DFT results

Formula  Space group  Case  Theory  Remark  Result
Ru(0001) surface with a monolayer of hydrogen adsorbed at fcc hollow sites  -  surface Ru atom (bonded to 9 Ru, and to F of the adsorbate; level with the adsorbate-free surface's top heavy atom) beside adsorbed atomic F, surface concentration Γ = 0.99 nm⁻²  RPBE ΔSCF on r2SCAN+rVV10 geometries  its lab check passed, but had no case like this; at best metastable, as a reacted form is lower  ruthenium 3d5/2 electron binding energy below the Fermi level after calibration against a single experimental peak 280.26 eV; Ru 3d5/2 binding energy shift relative to the substrate peak 0.27 eV
Mo5Si3  I4/mcm  0.2 at.% Mo-rich  RPBE + transition-state theory with r2SCAN vibrations  the same calculation in r2SCAN missed its lab check on diffusion in compounds; a lower path may exist  activation energy for net-transport (non-tracer) diffusion of Si in the basal plane at 300 °C 4.58 eV; log10 of the mass-transport (not tracer) diffusion coefficient of Si in cm²/s at 100 °C in the basal plane -63.8; log10 of the mass-transport (not tracer) diffusion coefficient of Si in cm²/s at 300 °C in the basal plane -42.5; log10 of the mass-transport (not tracer) diffusion coefficient of Si in cm²/s at 400 °C in the basal plane -36.4
ring-opening step cyclo[C(CHC)CCCHCH]* -> CCHCHC(C)CHC* on the Ir(111) surface  -  -  harmonic transition-state theory on RPBE//rev-vdW-DF2  the saddle has no imaginary mode on a rigid slab; DFT didn't follow the whole path  log10 of the rate constant of the forward reaction in s⁻¹ at 200 °C 10.6; log10 of the rate constant of the forward reaction in s⁻¹ at 300 °C 11.0; log10 of the rate constant of the forward reaction in s⁻¹ at 400 °C 11.3; log10 k_b(300 °C) in s⁻¹, backward reaction 5.4
amorphous In-Ga-Zn oxide (In:Ga:Zn = 5:1:6)  -  Ga atom (bonded to 5 O at 1.81 to 2.09 Å), defect-free, quenched sample 4  r2SCAN with semicore states  such values missed their lab check; a learned potential made the glass  nuclear quadrupole coupling constant C_Q of ⁷¹Ga 10.8 MHz
Hf  P63/mmc  Cu_i  RPBE on r2SCAN geometries  not checked against measurements  dissolution energy of Cu, referenced to bulk Cu 2.12 eV
AlF3* on Al-terminated Al3Ta(110)  -  -  rev-vdW-DF2  this method missed its lab check  E_ad (negative = bound) -2.39 eV; formation energy w.r.t. Al(s) + HF(g) + H2(g) -6.11 eV
Cu(100), with half a layer of Cl in fourfold hollows (c(2×2))  -  reaction SiMe3(NMe2) → C5H14NSi* + H* (by C-H scission, on the surface's metal atoms; SiMe3(NMe2) = (dimethylamino)trimethylsilane), A = 1.01 nm², P = 10 Pa  transition-state theory on rev-vdW-DF2//r2SCAN+rVV10  this method missed its lab check on sticking probabilities; assumes that the H is carried off  base-10 logarithm of the per-site net rate in s⁻¹ at 150 °C, assuming no competing reactions -12.5; base-10 logarithm of the per-site net rate in s⁻¹ at 250 °C, assuming no competing reactions -10.4; base-10 logarithm of the per-site net rate in s⁻¹ at 350 °C, assuming no competing reactions -8.9; base-10 logarithm of the per-site net rate in s⁻¹ at 450 °C, assuming no competing reactions -7.9
β-Si3N4(0001) with 6.0 NH2/nm² and 6.0 NH/nm²  -  band of the symmetric N-H stretch of weakly hydrogen-bonded NH2 bonded to Si (one mode per cell) at the reacting site after the step N-H* + SiMe2(NMe2)2 → N-SiMe(NMe2)2* + CH4, lateral cell size 1.5 nm²  PBEsol  the product may have lower forms  d_avg of the bonds involved in the stretching mode 1.026 angstrom
interstitial hydrogen in low-density amorphous InGaZnO4 (4.75 g/cm³)  -  charge -1, with H bonded to Zn at 1.64 Å, In at 2.12 Å, Zn at 2.13 Å, and 2.48 Å from the nearest O  r2SCAN  a learned potential made the glass; this method's wavenumbers just missed their lab check  largest harmonic wavenumber of the hydrogen vibrations 1554 1/cm; Q_B(H) -0.47 e
pristine TiN(100) after an uptake of 1.4 O atoms nm⁻²  -  recoil ejection of TiO from the surface, outward momentum normal to the surface imparted to the entire TiO moiety, attached via 5 Ti–N bonds with its Ti lying 1.66 Å beneath the topmost atom, 0.71 nm² simulation cell, 0 K  RPBE on r2SCAN geometries  not checked against measurements  energy to remove a neutral TiO fragment to infinity without any relaxation 6.74 eV
rearranged form of amorphous Al2O3 with OH, after replacing 0.9 OH per nm² by Br  -  reaction OH(surface) + 1/2 Br2(g) → Br(surface) + 1/2 O2(g) + 1/2 H2(g), 1.11 nm² cell  HSE06//r2SCAN+rVV10  not checked against measurements; one patch of a glass that a learned potential made  mean energy change of the reaction on going from zero to this coverage 1.70 eV
gaseous GeH(GeH3)  -  name: (germyl)hydridogermanium  ωB97M-V//ωB97X-D3(BJ)  -  proportion of Ge 4p character in the vertically ionised molecular orbital 72 %; proportion of Ge 4s character in the vertically ionised molecular orbital 14 %; proportion of H 1s character in the vertically ionised molecular orbital 10 %; share of the vertical-ionization hole orbital not accounted for by the isolated atoms' occupied shells 4 %; root-mean-square orbital radius r_rms of the electron removed by vertical ionization 2.0 angstrom
clean Mo(110)  -  reaction MoCl5 → MoCl5* (between the inhibitors) at a full inhibitor layer of butanal (bound by butanal → C4H7O* + ½ H2; 5.9 per nm²), less one molecule per cell,, lateral cell area: 1.54 nm²  r2SCAN+rVV10  not checked against measurements; the adsorbed precursor is ionized, so this holds only at about one per cell; the inhibitors move aside, over an unknown barrier; the top may be a constrained point on the way into the layer  activation barrier relative to the adsorbed state 0.45 eV
CuPd  Pm-3m  glide on (112) with slip vector 1/2[11-1]  LDA on r2SCAN geometries  not checked against measurements  unstable stacking-fault energy, relaxed only along the normal 557 mJ/m²; γ-surface energy at the full slip vector, atoms relaxed only perpendicular to the slip plane 214 mJ/m²
C6H5NO2 in water  -  singlet, protonated at ring N; ligand, in any protonation state: picolinate  B3LYP-D4/C-PCM with 12 explicit outer waters  -  average number of hydrogen bonds donated to outer-sphere water molecules 1; average number of solute–outer water hydrogen bonds with the solute as acceptor 3.3
clean Rh(111)  -  ordered monolayer of the thiol C18H38S (R-SH → RS* + ½ H2, R = octadecyl)  r2SCAN+rVV10 on rev-vdW-DF2 geometries  this kind of calculation missed its lab check  surface density that minimises the energy per adsorbed molecule (4.02, 4.6 and 5.36 compared) 4.02 molecules/nm²
gaseous TiBr4⁺  -  doublet, cation of: titanium tetrabromide  ωB97X-D3(BJ)  -  minimum Ti–Br distance between central atom and ligand 2.245 angstrom; maximum Ti–Br distance (central atom to ligand) 2.375 angstrom; smallest angle between two Ti–Br bonds at the same Ti atom 76 deg; widest Br–Ti–Br angle 116 deg
acid hydrolysis of the P–O bond in PO(OH)2-OPO(OH)2 (a cluster model of phosphosilicate glass) by H3O⁺ in aqueous solution  -  3 additional explicit water molecules, 1 M etchant, associative mechanism  ωB97M-V/C-PCM//B3LYP-D4  this method missed its lab check; probably too high, as the hydronium must stay beside the bond  Gibbs free energy of association of the separated reactants into the reactant complex at 25 °C 9.9 kJ mol⁻¹; ΔG of the adduct intermediate with respect to the separate reactants at 25 °C 72.8 kJ mol⁻¹; free energy of the second transition state (P–O bond breaking and 3 hydrogen transfers) with respect to the isolated reactants at 25 °C 78.5 kJ mol⁻¹; G(product complex) − G(separated reactants) at 25 °C -16.3 kJ mol⁻¹
freestanding (100)-oriented HfO2 thin film 6 cation layers thick, cut from the ferroelectric orthorhombic Pca2_1 phase  -  polarization along c, H2O adsorbed on both sides, 4 per side per 25 Å² surface cell  r2SCAN+rVV10  not checked against measurements  E_rel w.r.t. monoclinic P21/c bulk and H2O(g) at 0 K -245.7 meV per cation; parent bulk phase energy with the monoclinic (P21/c) bulk set to zero 44.8 meV per cation
In–As oxidation by HO2⁻(aq) in InAs modeled as the In(OH)2(H2O)-AsH2 cluster  -  explicit solvation by 3 extra waters, 1 molar etchant, oxidation in more than one elementary step  ωB97M-V/SMD//B3LYP-D4  this method missed its lab check; probably too high, as this functional overestimates saddles with a long O-O bond; includes the metal's uptake of water; the metal may hold too few waters  Gibbs energy of the first transition state relative to the separated reactants (As-O forms and O-O breaks, 25 °C) 78.6 kJ/mol
4H-SiC  -  H_C, polytype 4H, site C(k), defect charge +1, H off-site after relaxation, free-carrier scattering excluded, 1E20 defects/cm3, directional avg.  r2SCAN + T-matrix and Boltzmann transport  this method missed its lab check on dopants that give free carriers  lattice thermal conductivity at 300 K with defect scattering from the mass difference only 410 W m-1 K-1
gas-phase reaction Ba(NMe2)2 → Ba(NMe2) + NMe2  -  -  CCSD(T)//PBE0-D3(BJ)  not checked against measurements  bond strength as the dissociation enthalpy at T = 298 K 254.6 kJ mol⁻¹
Al3O3N glass  -  one Ar atom, at the minimum-energy site of one simulation cell, centre 2.08 Å from the closest atom of the guest-free glass, closest contact Ar···Al = 2.39 Å  rev-vdW-DF2 on r2SCAN+rVV10 geometries  not checked against measurements; a learned potential made the glass  solution energy (relative to the free gas, negative if bound) 2.38 eV
ML-MoS2 with a substitutional O density of 0.7 nm⁻² on S sites  -  lateral cell area of 1.40 nm²  r2SCAN+rVV10  -  vacuum level shift relative to the unmodified surface, referenced to the electrostatic potential deep in the slab 0.07 eV